Calculated properties

Bi2Cd2Sr in P-3m1; r²SCAN; average volume per atom: 32.7 Å3/atom
LaNi2Sn in R-3m; PBEsol (remark: doubtful); bare c-axis plasma frequency ωp,c: 3.634 eV
ordered AgGaSe0.5S0.5Te in P1; PBEsol; hole eff. mass (directional harmonic avg.): 0.124 m_0; G_VRH: 18.82 GPa; VRH Young's modulus: 50.74 GPa; Voigt-Reuss-Hill Poisson ratio ν_VRH: 0.348; aggregate compressional wave velocity VP: 3.740 km s⁻¹
ordered SnS0.2Se0.6Te0.2 in R3m; PET-OMat-S (machine-learned potential); min. optical phonon freq. at Γ (imag. as negative): 27.06 1/cm
Mg2PbSiSb4 in I-4, -1.6% biaxial strain in the (001) plane; r²SCAN; lattice parameter along the a axis: 6.387 Å; unit-cell parameter c: 12.86 Å; density: 4.880 g cm⁻³; average nearest-neighbor distance: 2.679 Å; shortest center-to-vertex distance in the Si coordination polyhedron: 2.581 Å; longest Si–neighbour distance in the first coordination sphere: 2.581 Å
ZrNa2Li2S3Se in P1; PBEsol (remark: doubtful: it relaxed to a cell whose proportions differ from the given one's by over 8%); average volume per atom: 25.4 Å3/atom
ordered AlAs0.5Sb0.5 in I-42d; r²SCAN; formation energy per atom: -0.42 eV atom⁻¹
ordered Si0.5Sn0.5 in P-6m2, biaxial ε∥ = -0.8%, (0001) plane; WC (remark: doubtful: the gap is so narrow that the bands may be crossed or inverted); calculated electronic band gap: 0.10 eV
ordered Hg0.75Zn0.25S in R3m; PBEsol+D3(BJ); average volume per atom: 23.6 Å3/atom
sphalerite zinc selenide, uniaxial [110] strain of +2.25%, laterally clamped; mBEEF; ΔE vs. the undeformed cell: 6.706 meV/atom; uniaxial stress σ (positive in tension): 2.804 GPa
InGe2Sb in I-42d; HISS; average volume per atom: 28.5 Å3/atom
Ga2Mn2YC in P4/mmm, uniaxial [100] strain of -3%, laterally clamped; r²SCAN; density of states within about 0.2 eV of the Fermi energy: 0.372 states/eV per atom; spin polarization near EF: 35.95 %; largest single-site spin moment (m_max): 2.806 Bohr magnetons; ΔE vs. the undeformed cell: 10.89 meV/atom; uniaxial stress σ (positive in tension): -7.989 GPa